Simulation summary

## fluorinated β-Ga<sub>2</sub>O<sub>3</sub> (010) surface with an F coverage of 11.6 nm⁻², ligand transfer F* + PCl3 → Cl* + PFCl2, which hands Cl to a top Ga atom (originally bonded to 3 F and 2 O), 1.37 nm² cell
transition-state theory on HSE06-D3(BJ)//r2SCAN+rVV10 results
remark: r2SCAN+rVV10 missed its lab check on barriers; the surface is metastable, as it has a lower form
log10 r (r in s⁻¹ per free site) from the gas phase at 1 Torr, 150 °C: 2.4
log10 r (r in s⁻¹ per free site) from the gas phase at 1 Torr, 250 °C: 2.1
log10 r (r in s⁻¹ per free site) from the gas phase at 1 Torr, 350 °C: 1.9
log10 of the unimolecular rate constant in s⁻¹ at 150 °C, adsorbed state to transition state: 5.1
log10 of the unimolecular rate constant in s⁻¹ at 250 °C, adsorbed state to transition state: 6.5
log10 of the unimolecular rate constant in s⁻¹ at 350 °C, adsorbed state to transition state: 7.5

## hafnon (HfSiO<sub>4</sub>), (F<sub>O</sub>–V<sub>Hf</sub>) defect complex, charge -1, C1 symmetry, local vibrational mode: the 3rd highest of 3 found about its light atoms, in a phonon gap
r2SCAN meta-GGA results
remark: may lie within the host's longitudinal optical band
squared amplitude of the normalized mass-weighted eigenvector on one O atom at a distance of 1.49 Å from the defect O: 0.38
kinetic energy fraction of the mode localized on a Si atom near the defect: 0.28
fraction of the mode's kinetic energy localized on the defect's O atom: 0.19

## gaseous ZnCl2(PH3), name: dichloro(phosphine)zinc
G0W0@ωB97X-D3(BJ)//ωB97X-D3(BJ) results
remark: not checked against measurements
vertical ionization energy from occupied level 2 (counted from the HOMO, degenerate levels as one): 10.9 eV
vertical ionization energy from occupied level 3 (counted from the HOMO, degenerate levels as one): 11.3 eV
vertical ionization energy from occupied level 4 (counted from the HOMO, degenerate levels as one): 12.0 eV
vertical ionization energy from occupied level 5 (counted from the HOMO, degenerate levels as one): 13.9 eV
vertical ionization energy from occupied level 6 (counted from the HOMO, degenerate levels as one): 15.7 eV
vertical ionization energy from occupied level 7 (counted from the HOMO, degenerate levels as one): 17.7 eV

## WN [Pm-3m], Br migration by the interstitial mechanism, at rest Br takes a site of N and pushes that atom out
r2SCAN meta-GGA results
remark: not checked against measurements; the lowest interstitial has a host atom off its site, which may take a high barrier to reach; in the undisturbed crystal it would dissolve less, bind to vacancies much more strongly and perhaps move faster; the small cell strains the interstitial, raising its energy; a lower path may have been missed
migration energy for three-dimensional diffusion excluding zero-point energy: 5.17 eV
E<sub>m</sub> (3D diffusion, with ZPE): 5.15 eV

## Mn_Co substitutional defect at the Σ5 (310)/[001] symmetric tilt GB in fluorite CoSi<sub>2</sub>, 1.12 solute atoms per nm²
PBEsol + Landauer transport results
remark: the same calculation in r2SCAN missed its lab check on pure metals' clean boundaries; a lower structure may exist; what a magnetic solute adds depends strongly on the functional; may not be converged
increase in resistance-area product over the clean boundary: 0.14 fΩ m²
resistance-area product: 2.37 fΩ m²
mean reflection coefficient for electrons: 65.7 %
areal Landauer conductance: 0.2771 ×10¹⁵ S/m²

## single gold adatom at the B-type step edge, with its triangular microfacet, on titanium (0001)
transition-state theory on PBEsol results
remark: the same calculation in r2SCAN+rVV10 missed its lab check on barriers
step-edge diffusion hop rate per path along the lower side of the step at 25 °C: 7e+08 s⁻¹
step-edge diffusion hop rate per path along the lower side of the step at 100 °C: 3e+09 s⁻¹
step-edge diffusion hop rate per path along the lower side of the step at 250 °C: 1.6e+10 s⁻¹
step-edge diffusion hop rate per path along the lower side of the step at 400 °C: 4e+10 s⁻¹

## Zn interstitial near the interface of noncrystalline SiO<sub>2</sub> on noncrystalline InGaZnO<sub>4</sub> (model 2), 3.9 Å into the amorphous SiO2 from interface 2, bonded to 3 O at charge +2, unbonded at charge 0, Fermi level at the VBM of amorphous InGaZnO4, against hcp Zn
r2SCAN meta-GGA results
remark: one site in one model; a lower electronic state wasn't relaxed; not checked against measurements
formation energy for a defect charge of 0: 1.49 eV

## fluorine-doped GeO<sub>2</sub> in the rutile (P42/mnm) structure (F on 2.08% of O sites, 1.5×10²¹ F atoms per cm³), periodic array of neutral dopants, at the undoped r2SCAN lattice, no spin-orbit coupling
TASK on r2SCAN geometries results
remark: the same calculation in HSE06 missed its lab check
calculated doping-induced change in the separation of the host-like conduction and valence band edges: -0.074 eV

## gas-phase dissociation La(NH2)(NEtMe)2⁻ → La(NEtMe)2 + NH2⁻
ωB97M-V//ωB97X-D3(BJ) results
remark: not checked against measurements
reaction energy for dissociation at 0 K: 3.67 eV

## a shorted capacitor of wurtzite Ga0.67Sc0.33N (0001) between V-ended VN(111) electrodes, 8 cation planes thick, ordered alloy with zigzag chains of the rarer cation, rock-salt VN strained to fit the film, single domain
RPBE on r2SCAN+rVV10 geometries results
remark: the same calculation in HSE06 missed its lab check; an interface reacted; rough, as the potential in the film isn't linear
electron Schottky barrier height with polarization pointing away from the interface: 1.04 eV
φ<sub>Bn</sub> at the interface where P points from the film into the electrode: 1.06 eV
hole Schottky barrier height with polarization pointing away from the interface: 2.09 eV
p-type Schottky barrier with polarisation pointing towards the interface: 2.07 eV

## 4H-SiC, (Mg<sub>Si</sub>–Mg<sub>Si</sub>) defect complex, 4H polytype, charge -1, spin 3/2, on the hexagonal site of Si and the quasi-cubic site of Si, about C1 symmetry, nucleus: C with 3 Si at 1.82 to 1.84 Å and 1 Mg at 2.09 Å, 3.24 Å from the atom with the most spin
PBEsol on HSE06 geometries results
isotropic ¹³C hyperfine coupling constant: 7.06 MHz
anisotropic ¹³C HFC A<sub>aniso</sub> (A∥ = A<sub>iso</sub> + 2A_aniso): 4.24 MHz
spin density integrated over the atom's Voronoi cell: 0.153 electrons

## isolated Ru adatom on Au(111) at an A step (square microfacet)
transition-state theory on RPBE with r2SCAN+rVV10's prefactor results
remark: the same calculation in r2SCAN+rVV10 missed its lab check on barriers; the adatom is metastable, as it's lower once it enters or rearranges the surface
adatom jump rate per path on the terrace at 25 °C: 1.7e+09 s⁻¹
adatom jump rate per path on the terrace at 100 °C: 7.2e+09 s⁻¹
adatom jump rate per path on the terrace at 250 °C: 3.8e+10 s⁻¹
adatom jump rate per path on the terrace at 400 °C: 9.4e+10 s⁻¹

## gas-phase conversion of BCl(OCH<sub>3</sub>)<sub>2</sub> to B(OCH<sub>3</sub>)<sub>3</sub> via protonolysis by CH<sub>3</sub>OH with release of HCl
transition-state theory with Eckart tunneling on r2SCAN-D4//ωB97X-D3(BJ) results
remark: the same calculation in ωB97M-V missed its lab check on rates
base-10 logarithm of the limiting high-pressure rate constant k<sub>∞</sub> in cm³ molecule⁻¹ s⁻¹ at 100 °C: -17.5
base-10 logarithm of the limiting high-pressure rate constant k<sub>∞</sub> in cm³ molecule⁻¹ s⁻¹ at 200 °C: -17.0
base-10 logarithm of the limiting high-pressure rate constant k<sub>∞</sub> in cm³ molecule⁻¹ s⁻¹ at 300 °C: -16.6
base-10 logarithm of the limiting high-pressure rate constant k<sub>∞</sub> in cm³ molecule⁻¹ s⁻¹ at 400 °C: -16.3

## OH-terminated α-cristobalite SiO<sub>2</sub>(101) with 4.9 OH nm⁻² as single silanols, reaction OH* + tBuOH → OtBu* + H2O (surface group's replacement), 1.63 nm² cell
HSE06-D3(BJ)//r2SCAN+rVV10 with a ωB97M-V cluster correction results
remark: not checked against measurements
activation energy from the adsorbed state: 1.60 eV
barrier height measured from the separated reactants: 0.66 eV
E<sub>a</sub>,rev (from adsorbed products): 1.47 eV

## Ge(100)-p(2×2) with tilted dimers and no adsorbates, reaction InMe2* → InMe* + Me* (further dissociation; following InMe3 → InMe2* + Me*; the grafted In is bonded to two Ge of the surface), 1.28 nm² cell
r2SCAN+rVV10 results
remark: not checked against measurements
energy barrier: 0.37 eV
ΔE‡_rev: 1.12 eV

## β-Si<sub>3</sub>N<sub>4</sub>(0001) surface with 6.0 NH<sub>2</sub>/nm² and 6.0 NH/nm², reaction N-GaEt2* + N2H4 → N-GaEt(NHNH2)* + C2H6 (co-reactant's ligand exchange; following N-H* + GaEt3 → N-GaEt2* + C2H6; the grafted Ga is bonded to one N and one NH2 of the surface), 1.50 nm² cell
HSE06-D3(BJ)//r2SCAN+rVV10 with a ωB97M-V cluster correction results
remark: not checked against measurements
energy change on reactant adsorption (adsorbed minus separated): -0.54 eV
overall reaction energy ΔE (isolated reactants → isolated products): -0.56 eV
reaction energy ΔE from non-interacting reactants to adsorbed products, desorption not included: -0.84 eV
ΔE for desorption of the volatile product: 0.28 eV

## one Cd atom on free-standing monolayer 1T-HfS2 with one S vacancy in the upper face, at the transition state for passing through
r2SCAN+rVV10 results
out-of-plane position relative to the sheet centre plane: -0.45 angstrom
atoms-in-molecules (AIM) charge on Cd: -0.02 e
nearest-neighbor Cd–S distance: 2.52 angstrom
nearest-neighbor Cd–Hf distance: 2.63 angstrom
energy required to deform the sheet: 2.54 eV

## Al<sub>2</sub>Au [Fm-3m, no. 225], vacancy-mediated migration of W, on Al's site, paired with a vacancy of Al, rich limits set by the pure elements or spontaneous vacancies, ignoring other compounds
PBEsol on r2SCAN geometries results
remark: the same calculation in r2SCAN missed its lab check; diffusion in real samples may be far faster
Au-rich activation energy for diffusion via equilibrium vacancies: 2.56 eV
Al-rich activation energy for diffusion via equilibrium vacancies: 3.24 eV

## gaseous RhF(NH2), name: amidofluororhodium
binary-encounter-Bethe (BEB) theory on Hartree-Fock orbitals with an ωB97M-V threshold results
remark: not checked against measurements; its ionization threshold is unsure; a ground state's spin is unsure
total electron impact ionisation cross-section at 10 eV: 0.0395 Å²

## indium gallium oxide (amorphous, 3 In per 1 Ga), In atom (bonded to 5 O; 2.63 Å from the defect) at an O vacancy with one H 3.6 Å away (charge -1; as H on metal; the missing O was bonded to 3 In and 1 Ga; the metals nearest to the vacant site are Ga at 1.3 Å, In at 1.7 Å, In at 2.6 Å, In at 2.6 Å and In at 3.7 Å)
r2SCAN meta-GGA results
remark: such values missed their lab check, which had only other elements; a learned potential made the glass; metals trap two of the electrons, and in HSE06 such forms are almost never as stable as charge +1
¹¹⁵In C_Q: -193 MHz
EFG asymmetry parameter η: 0.69

## hexagonal BN, (Si<sub>B</sub>–V<sub>N</sub>) defect complex, at the measured lattice, charge -2
r2SCAN meta-GGA results
atoms-in-molecules (AIM) charge of one nitrogen atom 1.9 Å from the defect's center: -2.21 e
atoms-in-molecules (AIM) charge of one boron atom 1.9 Å from the defect's center: 0.80 e
atoms-in-molecules (AIM) charge of one boron atom 2.0 Å from the defect's center: 0.80 e
atoms-in-molecules (AIM) charge of one nitrogen atom 2.0 Å from the defect's center: -2.20 e
atoms-in-molecules (AIM) charge of one boron atom 2.3 Å from the defect's center: 1.70 e
average Bader charge of 2 B atoms 2.7 Å from the defect center: 2.21 e

## γ-InSe in space group R3m with As on 6.25% of its Se sites, N(As) = 1.1×10²¹ cm⁻³, bulk layered crystal, periodic array of neutral dopants, site beside 3 In (in its layer's lower half, along z), at the undoped r2SCAN+rVV10 lattice, site symmetry 3m
r2SCAN on r2SCAN+rVV10 geometries results
remark: the same calculation in HSE06 missed its lab check; another form is close in energy, and other methods may prefer it
spin-orbit-induced change in the Drude effective mass of the dopant-free host with the same number of holes in rigid bands: 1 %

## aminated monoclinic HfO2(001), with 3.8 bridging NH2 and 3.8 bridging OH per nm², band of the Hf-O stretch of O bonded to Hf and Mo (mixed with the antisymmetric Hf-N stretch of NH bonded to two Hf and Mo; the higher in wavenumber of 2 such; one mode per cell) at the reacting site after the step N-H* + MoO2Cl2 → N-MoO2Cl* + HCl, 1.1 nm² cell
r2SCAN+rVV10 results
remark: not checked against measurements; the product may have lower forms; less sure, as it couples to atoms that were held
IR intensity per cell with the field normal to the surface: 0.0 km/mol

## ordered Mg<sub>0.125</sub>Zn<sub>0.875</sub>Se [F-43m, no. 216], As<sub>Mg</sub>, an ordered alloy
HSE06 hybrid DFT results
emission bandwidth at 300 K for hole capture by a center of charge 0: 0.50 eV

## TiRu [Pm-3m, no. 221], vacancy-mediated migration of Cd, on Ru's site, paired with a vacancy of Ru, rich limits set by the pure elements or spontaneous vacancies, ignoring other compounds
PBEsol on r2SCAN geometries results
remark: the same calculation in r2SCAN missed its lab check; an upper bound; diffusion in real samples may be far faster
Ru-rich activation energy for diffusion via equilibrium vacancies: 6.62 eV
Ti-rich activation energy for diffusion via equilibrium vacancies: 5.11 eV

## amorphous multicomponent oxide with In, Ga and Zn cations in a mole ratio of 1:1:2, O atom (bonded to 1 In, 1 Ga and 1 Zn; 2.79 Å from the defect) at an O vacancy with one H 2.1 Å away (charge -1; as H on metal; the missing O was bonded to 2 Ga and 1 Zn; the metals nearest to the vacant site are Ga at 1.4 Å, Ga at 1.4 Å, Zn at 2.1 Å, In at 3.1 Å and Zn at 3.1 Å)
HSE06 on r2SCAN geometries results
remark: such values missed their lab check; a learned potential made the glass; metals trap two of the electrons, and in HSE06 such forms are almost never as stable as charge +1
oxygen-17 quadrupolar coupling C_Q: 5.51 MHz

## Al<sub>3</sub>Pd<sub>2</sub> [P-3m1, no. 164], free-standing (11-20) nanofilm (thickness 0.63 nm), 3 atomic layers
RPBE on rescaled r2SCAN geometries results
remark: not checked against measurements
formation energy per atom relative to the parent bulk crystal at 0 K: 0.380 eV per atom
excess energy per unit nominal surface area at 0 K: 1.18 J/m²

## uncovered (110) face of tantalum, B atom (in BCl; bonded to Cl, and to 4 Ta of the surface) of reacted BCl3 (split into BCl (on Ta) and 2 × Cl (on Ta)), coverage 0.81 per nm²
r2SCAN+rVV10 results
remark: other products may be lower
internuclear distance of the boron-chlorine bond: 1.77 angstrom
d<sub>min</sub>(B_ads–Ta_surf): 2.23 angstrom
longest adsorbate–surface B–Ta bond: 2.72 angstrom
height relative to the topmost heavy atom of the surface before adsorption: 1.5 angstrom

## amorphous multicomponent oxide with In, Ga and Zn cations in a mole ratio of 1:4:1, Ga atom (bonded to 5 O at 1.81 to 2.07 Å), defect-free, quenched sample 7
r2SCAN meta-GGA results
remark: such values missed their lab check; a learned potential made the glass
NQCC C_Q for Ga-71: -23.8 MHz
EFG asymmetry parameter η: 0.19

## aqueous conversion of [Ca(C6H6O7)(H2O)5] (dodecahedral, singlet, ligand bound by 1 alcohol OH and 2 carboxyl O, protonated at carboxyl O and coordinated alcohol O) to [Ca(C6H6O7)(H2O)6] (capped octahedral, singlet, ligand bound by 1 carboxyl O, protonated at alcohol O and carboxyl O), balanced by liquid water; ligand, in any protonation state: citrate
PBE0-D3(BJ)/SMD//B3LYP-D4 with no outer waters results
remark: not checked against measurements
standard Gibbs energy difference (products − reactants) at 25 °C: 13.9 kJ mol⁻¹

## free-standing ZrO<sub>2</sub> slab (parent phase: polar orthorhombic Pca21, orientation: (001), cation layers: 6), polar axis c, 1×2 cell, with 2 × (OH⁻ added on the positive face and H⁺ added on the negative face), doped with 1 Mg for Zr and 1 O vacancy per 53 Å² cell, dopants in the middle layers
r2SCAN+rVV10 results
remark: not checked against measurements; the doped film is only metastable
mean change on doping in the bond vectors of cation layer 1, counted from the polarization's positive face: 0.02 angstrom
mean change on doping in the bond vectors of cation layer 2, counted from the polarization's positive face: 0.04 angstrom
mean change on doping in the bond vectors of cation layer 3, counted from the polarization's positive face: 0.16 angstrom
mean change on doping in the bond vectors of cation layer 4, counted from the polarization's positive face: 0.33 angstrom
mean change on doping in the bond vectors of cation layer 5, counted from the polarization's positive face: 0.55 angstrom
mean change on doping in the bond vectors of cation layer 6, counted from the polarization's positive face: 0.50 angstrom

## W-site Y in amorphous W<sub>50</sub>Si<sub>20</sub>N<sub>30</sub>, mean over sites
PBEsol on r2SCAN geometries results
remark: not checked against measurements; a learned potential made the glass; the glass settled further at some sites
E<sub>f</sub> of the substitutional defect relative to bulk Y and bulk W: -0.48 eV